Calculated properties

Q: What does DFT-HSE06 give for RbPH [P1, #1]?
A: The computed band gap is 2.65 eV.

Task: estimate the r²SCAN+SOC result for GaRa2GeN [P2_1/m, #11].
Answer: valence spin splitting 0.00 meV, valence spin splitting coefficient α 0.00 eV Å, conduction spin splitting 0.00 meV and conduction spin splitting coefficient α 0.00 eV Å

Q: What does r²SCAN+rVV10 give for barium lead sulfide (BaPb4S5) [Immm, #71]?
A: The field gradient Vzz (Ba) is -7.45 ×10²¹ V/m², the field gradient's asymmetry (Ba) is 0.70, the quadrupole coupling size (Ba) is 42.5 MHz and the highest NQR line (Ba) is 22.9 MHz.

Q: What does r²SCAN+rVV10 shifted to the HSE06 gap give for K2Cs2SI2 [I4/mmm, #139]?
A: The refractive index at 589 nm (across c) is 1.75 and the refractive index at 589 nm (along c) is 1.82.

Q: What does DFT-r2SCAN give for chromium rhodium selenide (CrRh2Se4) [C2/m, #12]?
A: The elastic constant (C46) is 3.4 GPa.

Task: estimate the DFT-r2SCAN result for BaRh(BO3)2 [R-3].
Answer: elastic constant (C15) -16.2 GPa

Task: estimate the DFT-HSE06 result for NiTe4O12 [P1, #1].
Answer: sizes of the largest moments within atomic spheres (Ni) 1.69 μB

Q: What does DFT-r2SCAN give for Zr3Co8Ga intermetallic [R3m, #160]?
A: The resistivity times mean free path along worst axis is 18.0 ×10⁻¹⁶ Ω m² and the spin polarisation of current is 49 %.

Task: estimate the r²SCAN shifted to the HSE06 gap result for neodymium molybdenum oxide (Nd2Mo4O15) [P-1, #2].
Answer: refractive index at long wavelengths 2.02, electronic permittivity 4.08, refractive index at 589 nm 2.07, birefringence at long wavelengths 0.053, birefringence at 589 nm 0.055 and Abbe number 27

Q: What does r²SCAN+U give for lithium titanium oxide (LiTiO2) [P-1, #2]?
A: The mean Bader charge (Li) is 0.91 e, the mean Bader charge (Ti) is 1.99 e and the mean Bader charge (O) is -1.45 e.

Task: estimate the r²SCAN+rVV10 shifted to the HSE06 gap result for thallium silver rhenium chloride (TlAgReCl6) [P-31c, #163].
Answer: refractive index at long wavelengths 2.00, electronic permittivity 4.01, refractive index at 589 nm 2.12, birefringence at long wavelengths 0.044, birefringence at 589 nm 0.074 and onset of direct absorption at 1 per μm 2.72 eV

Task: estimate the DFT-r2SCAN result for Y2NiGe2 [C2/m].
Answer: volume 19.7 Å³ per atom

Q: What does r²SCAN+rVV10 give for VRbPS5 [C2/m, #12]?
A: The volume is 24.6 Å³ per atom.

Q: What does r²SCAN+rVV10 give for NaCaRhCl6 [P-31c]?
A: The quadrupole coupling size (Ca) is 1.43 MHz, the highest NQR line (Ca) is 0.307 MHz, the field gradient Vzz (Rh) is -0.131 ×10²¹ V/m², the field gradient's asymmetry (Rh) is 0.00, the field gradient Vzz (Cl) is 18.4 ×10²¹ V/m² and the field gradient's asymmetry (Cl) is 0.35.

Q: What does r²SCAN+U give for europium rhenium hydride (EuReH9) [P6_3/mmc, #194]?
A: The mean spins with what they induce (Eu) is 7 μB.

Task: estimate the r²SCAN+rVV10 result for Cs2ZnBr4 [P21/m].
Answer: energy above hull 0.0 meV/atom, cohesive energy 2.99 eV/atom and density 4.19 g/cm³

Q: What does r²SCAN+rVV10 shifted to the HSE06 gap give for V2CdO2F8 [P-1, #2]?
A: The onset of direct absorption at 1 per μm is 5.29 eV, the computed onset above band gap is 0.04 eV, the onset of direct absorption at 10 per μm is 5.90 eV, the direct absorption at 589 nm is 0.00 per μm and the efficiency of an ideal solar cell 0.5 μm thick by direct absorption is 0.0 %.

Q: What does DFT-r2SCAN give for La6CS5 [C2/m, #12]?
A: The colour CIELAB (L*) is 46, the colour CIELAB (a*) is 7, the colour CIELAB (b*) is -2 and the colour CIELAB (C*) is 7.

Task: estimate the r²SCAN+U shifted to the HSE06 gap result for VK2H2F8 [P2_1/c, #14].
Answer: onset of direct absorption at 1 per μm 6.23 eV, computed onset above band gap 2.78 eV, onset of direct absorption at 10 per μm 6.45 eV, direct absorption at 589 nm 0.00 per μm and efficiency of an ideal solar cell 0.5 μm thick by direct absorption 0.2 %

Q: What does DFT-r2SCAN give for yttrium tungsten oxide (Y2WO6) [P2_12_12_1, #19]?
A: The bulk over shear modulus is 2.22, the longitudinal sound speed is 6.04 km/s, the transverse sound speed is 3.20 km/s, the mean sound speed is 3.58 km/s, the Debye temperature is 453 K and the minimum lattice thermal conductivity is 1.3 W/(m K).

Task: estimate the DFT-r2SCAN result for Nd2Co3Al9 intermetallic [Cmcm, #63].
Answer: unscreened plasma energy of free electrons 2.60 eV, least unscreened plasma energy over polarisations 1.90 eV, lowest plasmon 16.09 eV, sunlight absorbed by an opaque piece 48 %, daylight through a 10 nm film 18 % and width of hyperbolic range 0.00 eV

Q: What does DFT-r2SCAN give for LaRh intermetallic [Cmcm, #63]?
A: The elastic constant (C44) is 34.5 GPa, the elastic constant (C55) is 15.2 GPa and the elastic constant (C66) is 16.0 GPa.

Q: What does r²SCAN+U give for CrWF6 [R-3]?
A: The effective density of valence states at 300 K is 4e+20 per cm³, the distance to the next valence band of its spin is 0.03 eV and the distance to the valence top of the other spin is 1.60 eV.

Task: estimate the DFT-r2SCAN result for magnesium iridium germanide (Mg2IrGe2) [P4/mbm, #127].
Answer: states at Fermi level with spin-orbit coupling 0.15 per eV per atom

Q: What does DFT-r2SCAN give for beta-Nb2N [P-31m, #162]?
A: The reflectance (450 nm) is 53 %, the reflectance (550 nm) is 54 %, the reflectance (633 nm) is 56 % and the reflectance (650 nm) is 56 %.

Q: What does DFT-r2SCAN give for NaPb2ScO6 [R3]?
A: The field gradient Vzz (Na) is 0.79 ×10²¹ V/m², the field gradient's asymmetry (Na) is 0.00, the quadrupole coupling size (Na) is 1.97 MHz, the highest NQR line (Na) is 0.987 MHz, the field gradient Vzz (Sc) is 1.95 ×10²¹ V/m² and the field gradient's asymmetry (Sc) is 0.00.

Task: estimate the DFT-r2SCAN result for Cu4Au3Ga4 intermetallic [P1, #1].
Answer: permittivity at 633 nm (ε1) -22 and permittivity at 633 nm (ε2) 12

Task: estimate the DFT-r2SCAN result for Ca4Ag3Au intermetallic [Pmm2, #25].
Answer: states at the Fermi level 0.62 per eV per atom

Task: estimate the DFT-r2SCAN result for TiNi5Pt6 intermetallic [Cmmm, #65].
Answer: mean Bader basin volume (Ti) 8.4 Å³, mean Bader basin volume (Ni) 10.3 Å³ and mean Bader basin volume (Pt) 16.8 Å³

Task: estimate the r²SCAN+rVV10 result for Ag4SiTe5 [I4].
Answer: field gradient Vzz (Ag) 3.72 ×10²¹ V/m², field gradient's asymmetry (Ag) 0.22, field gradient Vzz (Si) 0.80 ×10²¹ V/m² and field gradient's asymmetry (Si) 0.00

Q: What does r²SCAN+U give for SrMo2O16P4 [P2_1/c, #14]?
A: The elastic constant (C46) is 14.9 GPa.

Task: estimate the DFT-r2SCAN result for Sr2Pd4Zn3Al [P-4m2].
Answer: interband ε2 (3 eV) 6.2 and interband ε2 (5 eV) 3.8